Crystal  Functional  Remark  Result
MoO(CH3)F3* + H* -> MoOF3* + CH4* on Mo (110)  harmonic transition-state theory on r2SCAN+rVV10//rev-vdW-DF2  the same calculation in rev-vdW-DF2 missed its lab check on barriers; only an estimate, as no saddle converged  log10 of the forward rate constant in s⁻¹ at 200 °C, per site at unit coverages 0.6; log10 of the forward rate constant in s⁻¹ at 300 °C, per site at unit coverages 3.1; log10 of the forward rate constant in s⁻¹ at 400 °C, per site at unit coverages 4.8; log10(k_rev/s⁻¹) at 300 °C, per site at unit coverages 2.4
surface reaction Ta(N(CH3)2)(NH2)(ads) → Ta(NH2)(ads) + N(CH3)2(ads) on N-terminated ε-TaN(10-11)  harmonic transition-state theory on rev-vdW-DF2  this method missed its lab check on barriers  log10 k_fwd (s⁻¹) at 200 °C 2.0; log10 k_fwd (s⁻¹) at 300 °C 3.9; log10 k_fwd (s⁻¹) at 400 °C 5.2; log10(k_rev/s⁻¹) at 300 °C, per site at unit coverages 5.0